Calculated properties

Formula & Symmetry & System & Functional & Remark & Result \\
\hline
adsorbed CF4 on Rh(100) & - & - & rev-vdW-DF2 & - & longest fluorine-carbon bond length in the adsorbate 1.34 Å \\
InGaZnO4 (indium gallium zinc oxide) & P2/m, monoclinic & defect pair of substitutional Li on the Zn site and substitutional Sn on the In site, with its cations ordered, on the In site with 6 O neighbours at a mean 2.19 Å, net spin 2 μB at charge +2 and 1 μB at charge +1 & HISS & the pair isn't bound at some charges; such barriers missed their lab check, and real ones can be far lower & classical activation energy for hole capture at charge +1, from the CC diagram 0.13 eV \\
ZrO2 in non-crystalline form & - & reaction Zr-O + H2S → Zr-SH + H-O of one molecule with one Zr-O bond, at one 2.01 Å bond picked for a low transition state, with the attacked Zr bonded to 6 O, and the leaving O to 3 Zr at angles of 99° and 151° to the bond & PBE0-D3(BJ) on r2SCAN+rVV10 geometries & not checked against measurements; a learned potential made the glass; other bonds change too; the search is unsure in glasses with a metal & encounter complex energy relative to the infinitely separated molecule and glass 0.87 eV \\
gas-phase dissociative electron attachment e⁻ + MoCpF2 → MoF2 + Cp⁻ & - & - & CCSD(T)//ωB97X-D3(BJ) & not checked against measurements; a ground state's spin is unsure & thermochemical threshold at 0 K 1.86 eV \\
clean GaN(10-10) & - & surface N atom (bonded to 3 Ga, and to O of the adsorbate; 0.1 Å below the adsorbate-free surface's top heavy atom) beside reacted RuO4 (split into O3Ru (on Ga and N) and O (on Ga)), coverage 1.01 per nm² & r2SCAN on r2SCAN+rVV10 geometries & other products may be lower & N Bader charge (ground state) -0.86 e \\
stepped Mo(321) with one Mo atom at a depth of 4.0 Å replaced by Ir & - & - & RPBE on rescaled rev-vdW-DF2 geometries & the same calculation in rev-vdW-DF2 missed its lab check on pure metals & reaction energy ΔE for host + Ir(s) → Ir-substituted host + Mo(s) 0.24 eV \\
monoclinic HfO2 & P21/c, monoclinic & defect pair of substitutional Ba on the Hf site and substitutional Sn on the Hf site, in its lowest form at each charge & DFT-r2SCAN & not checked against measurements & Ω_rel for q = -2 with EF at the valence-band maximum 22.4 Å³; Ω_rel for q = -2 with EF at the conduction-band minimum 20.7 Å³; formation energy shift per percent of tensile biaxial (001) strain, q = -2, at EF = EV -392 meV/%; formation energy strain slope, uniaxial tension ∥ [100], q = -2, EF − E_VBM = 0 -208 meV/% \\
RuSi (ruthenium silicide) & Pm-3m, cubic & vacancy-mediated Fe diffusion, on Si's site, paired with a vacancy of Si & RPBE on r2SCAN geometries & not checked against measurements & solute–vacancy binding energy (positive = attractive) -0.04 eV \\
an extra V atom in amorphous Ru46W28N26 & - & relaxed from the largest voids, mean over sites & DFT-r2SCAN & this method missed its lab check; a learned potential made the glass; some hops end in hardly any well; the glass settled further at some sites; single hops understate the barrier to diffusion & smallest single-jump activation barrier 1.09 eV; solution energy at the transition state of the lowest-barrier hop (bulk V reference) 0.09 eV \\
a-InZnO (In:Zn = 2:1) & - & O atom (bonded to 4 In at 2.11 to 2.27 Å), defect-free, quenched sample 6 & DFT-r2SCAN & such values missed their lab check; a learned potential made the glass & ¹⁷O C_Q 0.78 MHz; asymmetry parameter of the nuclear quadrupole interaction 0.79 \\
Si dangling bond with three N back-bonds where Al replaces the Si, near the Si3N4/Al0.25Ga0.75N interface on the polar faces & - & 1.0 Å into the amorphous Si3N4 from interface 2, the N face, (000-1), of Al0.25Ga0.75N against Si3N4 & DFT-HSE06 & one site in one model & net spin polarization N↑ − N↓ in charge state 0 0.00 Bohr magnetons; minimum bond length at the Al atom (Al–N bond), charge state 0 1.848 Å; IAO partial charge on Al (charge state 0) 1.13 e \\
cyclo[CCCH2CH2CCH(O)CH2CH2](ads) + O(ads) → cyclo[CCCH2CH2CH(O)CCH2CH](ads) + OH(ads) on Ir(100) & - & - & r2SCAN+rVV10//rev-vdW-DF2 & the same calculation in rev-vdW-DF2 missed its lab check & reaction barrier referenced to the separately adsorbed reactants 1.71 eV \\
a-InZnO (In:Zn = 1:1) & - & O atom (bonded to 3 In and 1 Zn; 3.02 Å from the defect) at interstitial H (charge -1; as a hydroxyl; nearest metals Zn at 2.5 Å, Zn at 2.5 Å, In at 2.6 Å, In at 2.9 Å and In at 3.1 Å) & LAK on r2SCAN geometries & such values missed their lab check; a learned potential made the glass; it may ionize in a larger cell; metals trap two of the electrons, and in HSE06 such forms are almost never as stable as charge +1; includes a lasting rearrangement of the glass & ¹⁷O C_Q -1.87 MHz \\
aqueous oxidation of the Si-H bond of Si-H on the dimer of a nine-atom cage cut from Si(100) and capped with H (a cluster model of silicon) by peracetic acid with HF & - & 3 further explicit waters, etchant at 1 mol/L, its parts already together, one-step oxidation & B3LYP-D4/C-PCM & this method missed its lab check & Gibbs free energy increase at 25 °C between the two points that define the ωB97M-V barrier 115.6 kJ mol⁻¹ \\
Ga vacancy near the interface of an Al2SiO5 layer on a GaN(0001) substrate & - & 6.1 Å into the GaN from interface 1, the Ga face, (0001), of GaN against Al2SiO5, at a site bonded to 4 N, Fermi level at the VBM of GaN, against α-Ga & HISS & one site in one model; the defect moves or rebonds away from this site; not converged with the cell's size; a hybrid's energy for a metal is a doubtful reference; not checked against measurements & formation energy for a defect charge of +4 4.14 eV; formation energy for a defect charge of +3 4.66 eV \\
low quartz (SiO2) & - & defect pair of substitutional C on the Si site and substitutional F on the O site, net spin 0 μB at charge +1 and 1 μB at charge 0, in a metastable form at charge +1 & DFT-HSE06 & it has rearranged away from the named sites; such energies were too low in their lab check & vertical optical emission energy, conduction band to defect, charge +1 before capture 0.83 eV; vertical electron photoionization energy of the defect in charge state 0 5.41 eV; vertical emission energy for radiative hole capture at charge state 0 2.41 eV; vertical photoionization energy for hole emission from charge state +1 6.99 eV \\